First-principles data

Calculations on HgGaF₄ (P1̄, #2) with HSE06, on the structure from r²SCAN, of the electrons alone, at long wavelengths yield a HSE06-calculated refractive-index anisotropy Δn of 0.200 and a refractive index n (HSE06) of 1.615.